We ran r2SCAN meta-GGA on a (0 1 0)-oriented surface of C2Cr2V (#63) (terminated by a half-occupied layer of C, with a half-occupied layer of C and 2 Cr beneath) and found that its average surface stress (fxx + fyy)/2 (positive in tension) is -1.0 N/m. We ran r2SCAN meta-GGA on a (0 0 1)-oriented surface of Ba5In4Sr4 (#87) (Ba5In4Sr4-terminated, with Ba5In4Sr4 beneath) and found that its average surface stress (fxx + fyy)/2 (positive in tension) is 0.3 N/m. We ran r2SCAN meta-GGA on a (0 1 0)-oriented surface of AgF4K2 (#14) (F-terminated, with K beneath) and found that its average surface stress (fxx + fyy)/2 (positive in tension) is 0.1 N/m. We ran r2SCAN meta-GGA on a (1 0 0)-oriented surface of A15 IrTi3 (terminated by a half-occupied layer of Ti2Ir, with Ti beneath) and found that its average surface stress (fxx + fyy)/2 (positive in tension) is 1.3 N/m. When the (10-11) surface of Zr5CuSn3 (P63/mcm) (ending in half a plane of Zr2Cu over Sn, Zr, ZrSn, Zr, Sn, Zr2Cu and Sn) is calculated with r2SCAN meta-GGA, the average surface stress (fxx + fyy)/2 (positive in tension) is 3.0 N/m. We ran r2SCAN meta-GGA on a (1 0 0)-oriented surface of Ba2Ir3O10 (#12) (terminated by a half-occupied layer of O, with O beneath) and found that its average surface stress (fxx + fyy)/2 (positive in tension) is -0.1 N/m. When the (10-10) surface of MnCu4In (P63mc) (ending in MnCuIn over 2 Cu) is calculated with r2SCAN meta-GGA, the average surface stress (fxx + fyy)/2 (positive in tension) is 1.6 N/m. When a (10-10)-oriented surface of N2Ti3Zn (#194) (terminated by 0.5 Zn (out of ZnTi), with Ti (out of TiN), N (out of TiN), Zn0.5Ti (out of ZnTi) and TiN beneath) is calculated with r2SCAN meta-GGA, the average surface stress (fxx + fyy)/2 (positive in tension) is 1.3 N/m. We ran r²SCAN+rVV10 on a (1 1 0)-oriented surface of GeIn2Se (#122) (In-terminated, with GeSe beneath) and found that its average surface stress (fxx + fyy)/2 (positive in tension) is 0.5 N/m. When a (10-110)-oriented surface of PtSe (#166) (terminated by a half-occupied layer of Se, with Pt beneath) is calculated with r²SCAN+rVV10, the average surface stress (fxx + fyy)/2 (positive in tension) is 0.4 N/m. We ran r2SCAN meta-GGA on the (100) surface of Mg6Bi2PN (Fm-3m) (ending in half a plane of Bi over Mg) and found that its average surface stress (fxx + fyy)/2 (positive in tension) is 0.1 N/m. When a (0 0 1)-oriented surface of B4Mg (#62) (terminated by 2 B, with MgB2 beneath) is calculated with r2SCAN meta-GGA, the average surface stress (fxx + fyy)/2 (positive in tension) is 0.8 N/m. When a (0 0 1)-oriented surface of SSiZr (#129) (S-terminated, with Zr beneath) is calculated with r2SCAN meta-GGA, the average surface stress (fxx + fyy)/2 (positive in tension) is 2.9 N/m. When a (0 2 1)-oriented surface of Al5Co6Ga (#65) (terminated by a half-occupied layer of Ga, with Co beneath) is calculated with r2SCAN meta-GGA, the average surface stress (fxx + fyy)/2 (positive in tension) is 1.5 N/m. When a (0001)-oriented surface of OZr4 (#148) (terminated by 3 Zr, with O, 3 Zr and O beneath) is calculated with r2SCAN meta-GGA, the average surface stress (fxx + fyy)/2 (positive in tension) is 1.3 N/m. When a (0 0 1)-oriented surface of AuMn (#123) (terminated by a half-occupied layer of Au, with Mn beneath) is calculated with r2SCAN meta-GGA, the average surface stress (fxx + fyy)/2 (positive in tension) is 1.6 N/m. We ran r2SCAN meta-GGA on a (0 0 1)-oriented surface of F7PaRb2 (#15) (F-terminated, with F and Rb beneath) and found that its average surface stress (fxx + fyy)/2 (positive in tension) is 0.5 N/m. We ran r2SCAN meta-GGA on the (110) surface of Zr2Ni2Sn (P4/mbm) (ending in half a plane of Sn over Zr) and found that its average surface stress (fxx + fyy)/2 (positive in tension) is 1.4 N/m. We ran r2SCAN meta-GGA on a (10-10)-oriented surface of hexagonal H3HoO3 (O-terminated, with 2 H beneath) (remark: 4f levels left out) and found that its average surface stress (fxx + fyy)/2 (positive in tension) is 0.6 N/m. We ran r²SCAN+rVV10 on a (0 0 1)-oriented surface of Ag3RbTe2 (#12) (Rb-terminated, with Te beneath) and found that its average surface stress (fxx + fyy)/2 (positive in tension) is 0.0 N/m. When a (0 1 1)-oriented surface of wolframite-type MgO4W (O-terminated, with Mg beneath) is calculated with r2SCAN meta-GGA, the average surface stress (fxx + fyy)/2 (positive in tension) is 0.8 N/m. When a (0 1 0)-oriented surface of CuEuIn4 (#63) (terminated by a half-occupied layer of In, with In beneath) is calculated with r2SCAN meta-GGA, the average surface stress (fxx + fyy)/2 (positive in tension) is 0.8 N/m. We ran r2SCAN meta-GGA on a (1 0 3)-oriented surface of B2Co2La (#139) (Co-terminated, with LaB2 beneath) and found that its average surface stress (fxx + fyy)/2 (positive in tension) is 0.9 N/m. When a (0 1 0)-oriented surface of ordered Mg0.5Zn0.5S (#33) (MgZnS2-terminated, with MgZnS2, pattern: 1 of 2 that end so beneath) is calculated with r2SCAN meta-GGA, the average surface stress (fxx + fyy)/2 (positive in tension) is 0.1 N/m.